Simulation summary

* (2×2)-O_fcc/Ir(111) at θ_O = 0.25, F atom (bonded to Ir of the surface) of intact adsorbed ClF3, coverage 0.98 × 10¹⁴ cm⁻²: PBEsol ΔSCF on r2SCAN+rVV10 geometries (remark: its lab check passed, but had no case like this; partly dissociated, with a bond stretched by over 18%; at best metastable, as a reacted form is lower) F 1s XPS peak position on a Fermi-referenced binding-energy scale calibrated with one measured line 682.77 eV
* non-crystalline InGaZnO4, O atom (bonded to 4 In; to 3 In without the defect; 3.19 Å from the defect) at interstitial H (charge -1; as a hydroxyl; nearest metals Ga at 2.4 Å, In at 2.5 Å, In at 2.7 Å, In at 2.9 Å and In at 3.1 Å): HSE06 on r2SCAN geometries (remark: such values missed their lab check; a learned potential made the glass; metals trap two of the electrons, and in HSE06 such forms are almost never as stable as charge +1; includes a lasting rearrangement of the glass) NQCC C_Q for ¹⁷O 3.98 MHz
* gaseous HfCl: ωB97M-V//PBE0-D3(BJ) (remark: spin-orbit coupling is treated only roughly) ground-state spin multiplicity (2S+1) 2
* glassy phosphosilicate network of composition Si32P4O74 with 0.125 P atoms per Si, reaction P=O + NH3 → P(NH2)-OH of one molecule with one P=O bond, 3 typical bonds, averaged: r2SCAN on r2SCAN+rVV10 geometries (remark: barely checked against measurements; the glass is a bond-switching model; probably about 0.2 eV too low, to judge by coupled cluster on molecules) relative TS energy ΔETS (w.r.t. the gas-phase reactant and guest-free glass) 1.70 eV
* wurtzite ZnO with Ca on 25% of the cation sites, stress-free, one quasi-random Zn36Ca12O48 cell: r2SCAN+rVV10 (remark: not checked against measurements) static dielectric constant perpendicular to c at fixed strain 8.33, static dielectric constant along c at fixed strain 10.34
* m-hafnium(IV) oxide, N interstitial, charge 0, spin 1/2, about C1 symmetry, nucleus: O with 1 N at 1.39 Å and 3 Hf at 2.17 to 2.30 Å, 1.39 Å from the atom with the most spin: DD-PBE0 on HSE06 geometries ¹⁷O Fermi contact term -18.9 MHz, ¹⁷O dipolar hyperfine coupling T (A∥ = a_iso + 2T) -35.4 MHz, nuclear quadrupole coupling constant of ¹⁷O -9.68 MHz, Voronoi spin population of the atom 0.187 electrons
* clean (100) surface of TiN, reaction [C4H9S]* + Mo(cht)(CO)3 → [C4H9S]Mo(cht)(CO)2* + CO (Mo(cht)(CO)3 = tricarbonyl(cycloheptatriene)molybdenum) at a full inhibitor layer of butanethiol (bound by BuSH → C4H9S* + ½ H2; 5.6 per nm²), less one molecule per cell,, 1.78 nm² periodic slab, gas held at 10 Pa: transition-state theory on optB88-vdW//r2SCAN+rVV10 (remark: not checked against measurements; a higher saddle may lie on the way; from a constrained structure, not a true saddle; the reference layer relaxed to a lower form; the true top may be higher; with estimated vibrations) Arrhenius activation energy of the reaction from the adsorbed state at 250 °C 3.00 eV, log10(k/s⁻¹) from the adsorbed state at 250 °C -18.1, log10 of the reactive uptake coefficient at 250 °C -30.0
* elemental tantalum in Im-3m, uniaxial tension along [111] superimposed on a constant hydrostatic tensile stress of 2 GPa, other stress components relaxed, stress and strain relative to the hydrostatic state: r2SCAN meta-GGA true stress σ at a tensile strain of 1% 1.93 GPa, true stress σ at a tensile strain of 2.5% 4.88 GPa, true stress σ at a tensile strain of 5% 9.18 GPa, true stress σ at a tensile strain of 7.5% 11.7 GPa, true stress σ at a tensile strain of 8.8% 12.0 GPa
* Al–Me-amd bond scission in Al(Me-amd)(C2H5)2* to Al(C2H5)2* + Me-amd* on the Al/Co-terminated CoAl(110) slab, Me-amd: N,N'-dimethylacetamidinate: optB88-vdW//rev-vdW-DF2 (remark: the same calculation in rev-vdW-DF2 missed its lab check) activation energy from the adsorbed reactant 0.09 eV, Ea,app (from the gas-phase reactant) -1.84 eV
* Si(110), with one H on each top Si atom, etch step (*Si)(*SiH)SiF2 + H2O(g) → (*Si)SiF2(OH) + *SiH2 (H2O breaking the Si-Si chain bond; once the site has reacted with 1 HF), 1.25 nm² cell: transition-state theory on r2SCAN+rVV10 (remark: this method missed its lab check on barriers) lg(r/s⁻¹) per free surface site at 25 °C, starting from the gas at a pressure of 1 Torr -13.5, lg(r/s⁻¹) per free surface site at 250 °C, starting from the gas at a pressure of 1 Torr -6.9, lg(r/s⁻¹) per free surface site at 600 °C, starting from the gas at a pressure of 1 Torr -3.3, log10 of the rate constant (s⁻¹) from the adsorbed state at 25 °C -7.7, log10 of the rate constant (s⁻¹) from the adsorbed state at 250 °C 0.1
* amorphous SiO2 with 4.1×10¹⁴ OH/cm², GaCl3 adsorbed, 1.45 nm² periodic slab, gas held at 10 Pa: transition-state theory on r2SCAN+rVV10 (remark: not checked against measurements; one patch of a glass that a learned potential made; the slab has a lower form) log10 θ_mol,eq (fractional, non-reactive) at 250 °C -0.4
* H2O* + I* -> HI* + OH* on Co (0001): rev-vdW-DF2 (remark: not checked against measurements) surface reaction energy ΔE, each adsorbate in its own cell 1.40 eV
* single Au adatom supported on a WSe2 monolayer sheet, before reaction with the surface: DFT (PBEsol) (remark: the same calculation in r2SCAN+rVV10 missed its lab check) energy gain on adsorption of an isolated atom, E(slab) + E(free atom) − E(adatom/slab) 1.01 eV
* SrHfO3 perovskite, pseudomorphic (001) layer, equibiaxial strain -3%, crystal symmetry I4/mcm, pseudocubic axis convention a ≤ b: r2SCAN+rVV10 (remark: this method missed its lab check; r2SCAN+rVV10 missed a lab check of how strain shifts anatase's soft mode) wavenumber of the soft transverse optical phonon polarised along a 135 cm⁻¹, frequency of the b-polarised soft phonon 135 cm⁻¹, soft TO mode frequency for E ∥ c 214 cm⁻¹, soft-mode share of the a-axis lattice permittivity 0.28, relative contribution of the soft mode to the lattice dielectric constant along b 0.28, soft-mode fraction of the ionic dielectric tensor component ε_ion,cc 0.93
* aluminium nitride, Sc-for-Al substitution, charge 0, atom: N with 4 Al at 1.91 to 1.93 Å, 3.0 Å from the defect: PBEsol ΔSCF on r2SCAN geometries (remark: such values missed their lab check) N 1s binding energy shift with respect to the pristine bulk 0.18 eV
* lone Re atom on free-standing graphene with a divacancy edge-decorated by one H per rim atom (4 rim atoms), TS for passing through the sheet: r2SCAN+rVV10 (remark: the highest hop lies on one face, not in the crossing) distance from the sheet's mid-plane 1.71 Å, Bader charge on the Re atom 0.58 e, Hirshfeld spin population of Re, N↑ − N↓ 4.07 μ_B, net spin magnetization 5 μ_B, shortest rhenium–carbon distance 2.08 Å, energy cost of deforming the sheet 1.00 eV
* self-trapped holes (a peroxide at charge +2) in amorphous In-Ga oxide (In:Ga = 2:1), on atoms within a few Å of an O site at the top of the valence band, originally bonded to In at 2.06 Å, In at 2.10 Å, In at 2.28 Å: DD-PBE0 (remark: a learned potential made the glass; not checked against measurements, and a related check on crystals missed; one site in one model) (0/2+) defect level below the bottom of the conduction band 1.66 eV, (0/2+) defect level above the top of the valence band 1.51 eV
* Pca2₁ Hf0.5Zr0.5O2 with Y on 6.25% and Ta on 6.25% of the cation sites, fully relaxed (zero stress), one Hf14Zr14Y2Ta2O64 SQS realization, single ferroelectric domain, Voigt axes 1 ∥ long lattice vector and 3 ∥ P counted from fluorite: DFT (PBEsol) (remark: not checked against measurements) elastic tensor component C11 367 GPa, elastic tensor component C22 381 GPa, elastic tensor component C33 368 GPa, elastic tensor component C23 127 GPa, elastic tensor component C13 114 GPa, elastic tensor component C12 146 GPa
* a-In–Ga–Zn–O with cation ratio In:Ga:Zn = 1:3:2, Zn atom (bonded to 4 O; 3.88 Å from the defect) at an O vacancy holding two H (charge +2; as one H on metal and a hydroxyl; the missing O was bonded to 1 Ga and 3 Zn; nearest metals Ga at 1.7 Å, Zn at 2.1 Å, Zn at 2.2 Å, Zn at 2.7 Å and Ga at 3.0 Å): r2SCAN meta-GGA (remark: not checked against measurements; a learned potential made the glass; includes a lasting rearrangement of the glass; without the cell's charged background, about 0.2 eV higher per unit of positive charge; with the core hole its sign may differ) ΔEB(Zn 1s, initial state) with respect to the pristine-film Zn average 0.48 eV, change in the atom's initial-state Zn 1s binding energy on introducing the defect 0.84 eV
* Pca2₁ Hf0.25Zr0.75O2 with 3.12% Ce on the cation sites, stress-free boundary conditions, one quasirandom Zr24Hf7CeO64 simulation cell, whole-cell polarization switching that swaps polar and spacer layers: r2SCAN+rVV10 mean distance moved by the anions relative to the cations 0.569 Å, mean effective charge of an anion over its switching displacement -1.96 e
* the aqueous equilibrium [Pb(H2O)6]²⁺ + C2H7NO ⇌ [Pb(C2H7NO)(H2O)3]²⁺ + 3 H2O, ligand, in any protonation state: ethanolamine: PBE0-D3(BJ)/SMD//B3LYP-D4 with 12 explicit outer waters (remark: the same calculation in ωB97M-V/SMD missed its lab check; the method's mean absolute error on like measurements is 2.2 log units; a structure keeps a stray imaginary mode) log10 of the complex formation constant at 25 °C 3.1
* SiH2Br2 adsorbed on Si/Ti-terminated C54-TiSi2(131) (axes a < b < c): detailed balance with unit sticking on r2SCAN+rVV10//rev-vdW-DF2 (remark: the same calculation in rev-vdW-DF2 missed its lab check on binding energies; an adsorbate has partly split; some starts fell apart, so it may be short-lived) log10(kd/s⁻¹) for desorption at 200 °C -3.5, log10(kd/s⁻¹) for desorption at 300 °C 0.0, log10(kd/s⁻¹) for desorption at 400 °C 2.5
* near-interface nitrogen vacancy in a-Al2O3/a-Si3N4, d = 0.2 Å from interface 2 into a-Si3N4, first shell 2 Al / 2 Si, EF = EV (a-Si3N4), μ ref. N2 molecule: HISS (remark: one site in one model; the defect moves or rebonds away from this site; includes a wider rearrangement of the stack; not converged with the cell's size; not checked against measurements) defect formation energy in charge state +3 -2.81 eV
* reaction vtms* → Si(CH3)3* + CH2CH* on Al-terminated θ-CuAl2(001), vtms: vinyltrimethylsilane, SiC5H12: RPBE//rev-vdW-DF2 activation energy from the adsorbed reactant 1.34 eV, Ea,app (from the gas-phase reactant) 0.80 eV
* Cl-adsorbed GaAs(110) (θ = 5.9 Cl/nm², initially adsorbate-free surface), reaction HCl(g) → Cl(surface) + 1/2 H2(g), cell area 1.35 nm²: HSE06//r2SCAN+rVV10 (remark: r2SCAN+rVV10 missed its lab check on metals; a rebuilt layer, which a real surface needn't reach) ΔEr averaged over coverage from 0 to this value -0.79 eV
* an isolated pair of neutral Al and Rh atoms, lowest electronic state found, head-on collision, by centre-of-mass energy: scalar-relativistic LDA (remark: not checked against measurements) minimum approach distance at an energy of 1 eV 1.575 Å, minimum approach distance at an energy of 3 eV 1.519 Å, minimum approach distance at an energy of 10 eV 1.391 Å, minimum approach distance at an energy of 30 eV 1.213 Å, minimum approach distance at an energy of 100 eV 0.981 Å, minimum approach distance at an energy of 300 eV 0.748 Å
* isolated Be⁰–Be⁰ atom pair, spin-polarized (unrestricted), lowest state found: scalar-relativistic r2SCAN (remark: spin-contaminated, so the true ground state's may differ) N↑ − N↓ at 2 Å separation 0.00, N↑ − N↓ at 2.2 Å separation 0.00
* the reaction WI3* → WI2* + I* on W(110): rev-vdW-DF2 (remark: this method puts whole depositions too far uphill; a bond is so stretched that an adsorbate may be little more than its pieces) surface reaction energy ΔE, each adsorbate in its own cell -0.42 eV
* gas-phase reaction GaCp → Ga + Cp: r2SCAN-D4//PBE0-D3(BJ) (remark: not checked against measurements) bond dissociation enthalpy at 298 K 347.4 kJ mol⁻¹
* gaseous CdH2, name: cadmium dihydride: ωB97X-D3(BJ) harm. freq. (mode 1/4, ascending) 640 cm⁻¹, harm. freq. (mode 2/4, ascending) 640 cm⁻¹, harm. freq. (mode 3/4, ascending) 1828 cm⁻¹, harm. freq. (mode 4/4, ascending) 1857 cm⁻¹
* a free-standing (-111) film of 8 cation layers cut from monoclinic (P21/c) ZrO2, with 4 H2O taken up on each face per 44 Å² cell: PBEsol on r2SCAN+rVV10 geometries (remark: not checked against measurements; some molecules are loosely bound and turn easily; sensitive to the arrangement of H) absolute value of the vacuum-level discontinuity across the film 0.05 eV
* gas-phase dissociative electron attachment e⁻ + ZrCl2(OtBu) → ZrCl2 + OtBu⁻: ωB97M-V//ωB97X-D3(BJ) (remark: not checked against measurements) 0 K thermochemical threshold energy 3.62 eV